Crystal, Case, Theory, Remark, Result
"the aqueous cleavage of the Si-C bond of Si(OH)3-CH=CH2 (a cluster model of a low-k film, as made or after a plasma) by acid hydrolysis with H3O⁺", "3 further explicit waters, etchant at 1 mol/L, direct path with no adduct", DLPNO-CCSD(T)/CBS//B3LYP-D4 plus ωB97M-V/SMD solvation, "this method missed its lab check; probably too high, as the hydronium must stay beside the bond", "ΔG‡(25 °C, largest rise from reactants or any earlier minimum) 148.7 kJ/mol; log10 of the Eyring rate constant per bond (s⁻¹) at 25 °C and 1 M etchant -13.3"
the aqueous cleavage of the Si-H bond of SiH2(SiH3)-H (a cluster model of silicon) by HF2⁻, "3 further explicit waters, etchant at 1 mol/L, associative path", ωB97M-V/C-PCM//B3LYP-D4, this method missed its lab check, "ΔG‡(25 °C, largest rise from reactants or any earlier minimum) 75.9 kJ/mol; log10 of the Eyring rate constant per bond (s⁻¹) at 25 °C and 1 M etchant -0.5"
Si–O bond cleavage in Si(OH)₂F-OSi(OH)₃ (a cluster model of SiO₂) by H₃PO₄ together with H₃O⁺ in aqueous solution, "3 further explicit waters, etchant at 1 mol/L, its parts already together, an alternative to the lowest path found, associative path", PBE0-D3(BJ)/SMD//B3LYP-D4, this method missed its lab check, "ΔG‡(25 °C, largest rise from reactants or any earlier minimum) 58.6 kJ/mol"
aqueous cleavage of the Ge-N bond of Ge(OH)3-NHGeH3 (a cluster model of germanium oxynitride) by HF2⁻, "3 further explicit waters, etchant at 1 mol/L, associative path", r2SCAN-D4/SMD//B3LYP-D4, this method missed its lab check, "ΔG‡(25 °C, largest rise from reactants or any earlier minimum) 34.1 kJ/mol; log10 of the Eyring rate constant per bond (s⁻¹) at 25 °C and 1 M etchant 6.8"
aqueous-phase Ge–Ge cleavage reaction of GeH₂F-GeH₃ (a cluster model for Ge) with F⁻, "3 further explicit waters, etchant at 1 mol/L, direct path with no adduct", r2SCAN-D4/SMD//B3LYP-D4, this method missed its lab check; ωB97M-V's barriers for Ge and SiGe are far above those from measured etch rates, "ΔG‡(25 °C, largest rise from reactants or any earlier minimum) 122.9 kJ/mol; log10 of the Eyring rate constant per bond (s⁻¹) at 25 °C and 1 M etchant -8.7"
HF-promoted Si–N hydrolysis of the silicon nitride model cluster SiF₃-NHSiH₃ in water, "3 further explicit waters, etchant at 1 mol/L, associative path", DLPNO-CCSD(T)/CBS//B3LYP-D4 plus ωB97M-V/SMD solvation, "this method missed its lab check; another path, with a much lower barrier, may be taken instead; rough, as its top isn't a saddle; ωB97M-V's Si-N barriers are far below those from measured etch rates", "ΔG‡(25 °C, largest rise from reactants or any earlier minimum) 39.0 kJ/mol; log10 of the Eyring rate constant per bond (s⁻¹) at 25 °C and 1 M etchant 6.0"
aqueous-phase Si–H bond breaking induced by OH⁻ in the Si(SiH₃)(SnH₃)(OH)–H cluster representing SiGeSn, "3 further explicit waters, etchant at 1 mol/L, an alternative to the lowest path found, associative path", LC-ωPBE-D3(BJ)/SMD//B3LYP-D4, this method missed its lab check, "ΔG‡(25 °C, largest rise from reactants or any earlier minimum) 64.1 kJ/mol"
Si-N bond-breaking reaction in wet etching of silicon nitride by aqueous HF plus H₃O⁺ (cluster model Si(NH₂)(OH)₂-N(SiH₃)₂), "3 further explicit waters, etchant at 1 mol/L, its parts already together, associative path", ωB97M-V/SMD//B3LYP-D4, "this method missed its lab check; probably overstates the barrier, as another protonated group would leave first; ωB97M-V's Si-N barriers are far below those from measured etch rates", "ΔG‡(25 °C, largest rise from reactants or any earlier minimum) 25.7 kJ/mol; log10(k_Eyring/s⁻¹) per bond at 25 °C with 1 mol/L pre-associated etchant 8.3"
Ge–O hydrolysis of SiGe oxide by liquid water (cluster model: Ge(OH)₃-OSi(OH)₃), "3 further explicit waters, in pure water, an alternative to the lowest path found, associative path", LC-ωPBE-D3(BJ)/SMD//B3LYP-D4, this method missed its lab check, "ΔG‡(25 °C, largest rise from reactants or any earlier minimum) 52.8 kJ/mol"
aqueous Ge-Ge hydrolysis in SiGe modeled as the Ge(SiH₃)₂(OH)-GeH₃ cluster, "3 further explicit waters, in pure water, an alternative to the lowest path found, direct path with no adduct", ωB97M-V/SMD//B3LYP-D4, this method missed its lab check; the vibrations don't confirm a saddle; ωB97M-V's barriers for Ge and SiGe are far above those from measured etch rates, "ΔG‡(25 °C, largest rise from reactants or any earlier minimum) 145.3 kJ/mol"
Si–N scission by OH⁻(aq) at Si(OH)₂-NH in cyclo-Si(OH)₂NH(SiH₂NH)₃ (Si3N4 cluster model), "3 further explicit waters, etchant at 1 mol/L, associative path", r2SCAN-D4/SMD//B3LYP-D4, this method missed its lab check; ωB97M-V's Si-N barriers are far below those from measured etch rates, "ΔG‡(25 °C, largest rise from reactants or any earlier minimum) 65.9 kJ/mol; log10 of the Eyring rate constant per bond (s⁻¹) at 25 °C and 1 M etchant 1.2"
OH⁻-induced splitting of the Si–Si linkage in Si(SiH₃)(OH)₂-SiH₃ (a molecular model of silicon) in water with N(CH₃)₄⁺ present, "3 further explicit waters, etchant at 1 mol/L, its parts already together, associative path", ωB97M-V/C-PCM//B3LYP-D4, this method missed its lab check, "ΔG‡(25 °C, largest rise from reactants or any earlier minimum) 52.0 kJ/mol; log10(k_Eyring/s⁻¹) per bond at 25 °C with 1 mol/L pre-associated etchant 3.7"
oxidative attack of Br₂ on the In–N bond of the In(OH)₂(H₂O)–NH₂ cluster model of InN in water, "3 further explicit waters, etchant at 1 mol/L, multistep oxidation", ωB97M-V/C-PCM//B3LYP-D4, "this method missed its lab check; rough, as its top isn't a saddle; the metal has fewer neighbors than in many solids, so may react far more easily than its film; the metal may hold too few waters; ωB97M-V's barriers on metals are below measured ones", "ΔG‡(25 °C, largest rise from reactants or any earlier minimum) 51.5 kJ/mol; log10 of the Eyring rate constant per bond (s⁻¹) at 25 °C and 1 M etchant 3.8"
the aqueous cleavage of the Si-H bond of SiH(SiH3)2-H (a cluster model of silicon) by water (helped by H3PO4), "3 further explicit waters, etchant at 1 mol/L, direct path with no adduct", LC-ωPBE-D3(BJ)/SMD//B3LYP-D4, this method missed its lab check, "ΔG‡(25 °C, largest rise from reactants or any earlier minimum) 129.2 kJ/mol; log10 of the Eyring rate constant per bond (s⁻¹) at 25 °C and 1 M etchant -9.8"
aqueous cleavage of the Si-N bond of Si(SiH3)(NH2)2-NHSiH3 (a cluster model of silicon-rich nitride) by water (helped by H3PO4), "3 further explicit waters, etchant at 1 mol/L, an alternative to the lowest path found, associative path", LC-ωPBE-D3(BJ)/SMD//B3LYP-D4, this method missed its lab check; ωB97M-V's Si-N barriers are far below those from measured etch rates, "ΔG‡(25 °C, largest rise from reactants or any earlier minimum) 63.8 kJ/mol"
cleavage of the Zr–O bond by aqueous F⁻ in the Zr(OH)₃-OZr(OH)₃ cluster model of ZrO₂, "3 further explicit waters, etchant at 1 mol/L, an alternative to the lowest path found, a path on which the metal first binds the new group", LC-ωPBE-D3(BJ)/SMD//B3LYP-D4, "this method missed its lab check; the metal has fewer neighbors than in many solids, so may react far more easily than its film; the metal may hold too few waters; ωB97M-V's barriers on metals are below measured ones; forms with a further bridge, which can be much lower, were left out", "ΔG‡(25 °C, largest rise from reactants or any earlier minimum) 50.6 kJ/mol"